formula	case	method	remark	distance from Sc to its nearest atom [Å]
interstitial Sc in organosilicate glass (SiCOH) with a CH3/Si ratio of 2/3	charge 0 e, most stable site in each amorphous cell, cell-averaged	r²SCAN	this method missed its lab check; the glass is a bond-switching model	2.01